Calculated properties

tetragonal TbBi₂O₄Cl (P4/mmm, #123), Pb_Bi
functional: the study of a defect (r2SCAN, against HSE06's band edges, with one trapped carrier's self-interaction removed)
defect formation enthalpy at mid-gap EF under the growth conditions most favourable to the defect: 0.48 eV

tetragonal K₂NiF₄ (dipotassium nickel tetrafluoride) (I4/mmm, #139)
functional: DFT-HSE06
calculated band-gap energy: 6.37 eV

Ge, doped with 10^20.27 cm⁻³ Ga, grown at 650 °C
functional: VASP (PBEsol with hybrid band edges)
log₁₀ of the hole density in cm⁻³: 20.27

TiAs (P63/mmc)
functional: DFT-r2SCAN
theoretical density: 5.90 g cm⁻³
ΔE vs. competing phases: -156 meV per atom
cohesive energy (E_coh): 4.84 eV/atom
DOS(EF): 0.47 per eV per atom

triclinic LiSi₁₁BO₂₄ (P1, #1)
functional: DFT-r2SCAN
formation energy: -2.92 eV/atom

orthorhombic La₂PtGe (Amm2, #38)
functional: DFT-r2SCAN
V/N: 26.5 Å³/atom

monoclinic BaLaCuO₄ (C2/m, #12)
functional: DFT-r2SCAN
theoretical density: 6.86 g cm⁻³
ΔE vs. competing phases: 3 meV per atom
cohesive energy (E_coh): 5.48 eV/atom

Sb-doped Cu (dilute limit, +0.6 GPa, 350 °C)
functional: our DFT code (LDA)
remark: positive pressure is hydrostatic tension
binding energy between a solute atom and a vacancy: 0.592 eV
relaxation volume of the impurity atom: 11.0 Å³
jump attempt frequency: 3.57 THz
log10 impurity diffusivity [cm^2/s]: -15.25

⅔ F + ⅓ Cl on the Si face of 3C-SiC(111) at +2.5% strain
functional: DFT-HSE06
ionization energy: 8.14 eV

tetragonal RbNdTi₂O₆ (P4/mmm, #123)
functional: DFT-r2SCAN
remark: 4f moments left out
net magnetization: 0.00 μ_B/atom

orthorhombic NbCoP (Pnma, #62)
functional: DFT-r2SCAN
V/N: 12.7 Å³/atom

Sr7Ti6GeO21 (R-3)
functional: DFT-HSE06
calculated band-gap energy: 3.55 eV